Calculated properties

rev-vdW-DF2 on r2SCAN+rVV10 geometries predicts that the reaction Ca-O + HF → Ca-F + H-O of one molecule with one Ca-O bond in CaMgSi$_{2}$O$_{6}$ (amorphous) (bond length 2.36 Å (representative site), attacked Ca bonded to 6 O, leaving O bonded to 1 Si, 1 Mg and 1 Ca, angles to the bond 104° and 129°) (remark: barely checked against measurements; a learned potential made the glass; other bonds change too; probably about 0.2 eV too low, to judge by coupled cluster on molecules; the search is unsure in glasses with a metal; the attacked bond doesn't fully break) has a TS energy (relative to the isolated molecule and bare glass) of 0.28 eV and a barrier height from the molecule's lowest-energy configuration adjacent to the bond of 0.78 eV. ωB97M-V//ωB97X-D3(BJ) gives gaseous Te(NH2)(NHtBu) (name: amido(tert-butylamido)tellurium) (remark: not checked against measurements; the ion is at best metastable) an AIE of 7.26 eV. r2SCAN+rVV10 predicts that the ligand transfer F* + SiCl(CH3)3 → Cl* + SiF(CH3)3, which hands Cl to a top Ga atom (originally bonded to 3 F and 2 O) on fluorinated β-Ga2O3(010), with 11.6 F per nm² (1.37 nm² cell) (remark: not checked against measurements; the surface is metastable, as it has a lower form) has an energy of the most stable bound state found, relative to the separated reactants of -1.94 eV and a ΔE (most strongly bound state found → separated products) of 1.16 eV. r2SCAN on HSE06 geometries gives a Si–O defect pair (Si$_\text{Hf}$–O$_\text{i}$) in polar orthorhombic hafnium oxide (Pca2$_{1}$) (charge +1, spin 1/2, about C1 symmetry, nucleus: O with 3 Hf at 1.99 to 2.07 Å, 2.38 Å from the atom with the most spin) (remark: the electron may be partly the host's own) a ¹⁷O nuclear quadrupole coupling e²Qq/h of -1.21 MHz and a N↑ − N↓ in the atom's Voronoi cell of 0.049 electrons. HSE predicts that a P–vacancy defect pair (P$_\text{C}$–Vac$_\text{C}$) in 4H-silicon carbide (C_h–C_k site pair, M(q = +1) = 0 μ_B, M(q = 0) = 1 μ_B) (remark: one charge is never the lowest (negative U)) has a configuration-coordinate difference ΔQ between the q = +1 and q = 0 equilibrium geometries of 2.02 amu^½ Å and a largest atomic displacement between the +1 and 0 charge states of 0.25 Å. LAK on r2SCAN geometries predicts that a Zn atom (bonded to 4 O at 1.94 to 2.02 Å) in In-Ga-Zn oxide (amorphous, 2:1:3 metal atomic ratio) (pristine structure from quench run 3) (remark: such values missed their lab check; a learned potential made the glass) has a ⁶⁷Zn C_Q of 21.4 MHz. HSE06 on r2SCAN geometries gives Si on P's site at the P core of the 30° Shockley partial in InP (F-43m) (Burgers vector 1/6⟨112⟩, line along ⟨110⟩, glide plane (111), core structure: glide set, with its core atoms paired along the line, one defect per 16.7 Å of line) (remark: the same calculation in r2SCAN missed its lab check in Si; includes the potential of a charged line, which depends on the cell) a dislocation binding energy for a Fermi level 0.55 eV above the valence band maximum, positive if attractive of 0.73 eV and a dislocation binding energy for a Fermi level 1.29 eV above the valence band maximum, positive if attractive of 0.73 eV. r2SCAN+rVV10 gives the band of the antisymmetric N-C stretch of CH3 bonded to N (mixed with the rock of CH3 bonded to N; 3 modes per cell) at the reacting site after the step Hf-O-H* + Zr(NMe2)4 → Hf-O-Zr(NMe2)3* + HNMe2 (earlier: HfCl4 binds at O-H and loses Cl as HCl, then H2O replaces the grafted group's Cl with OH, releasing HCl (three times)) on α-cristobalite SiO2(101) with 4.9 single silanols per nm² (1.6 nm² cell) (remark: such values missed their lab check in r2SCAN+rVV10; the product may have lower forms) a lowest harmonic normal-mode frequency within the band of 1142 cm⁻¹ and an upper end of the band's harmonic frequency range of 1180 cm⁻¹.